Computed values

Crystal	System	Method	Q_Bader(Ca), q = 0 [e]
B1 lead(II) sulfide	Ca at the Pb position (CaPb)	r2SCAN+rVV10	1.52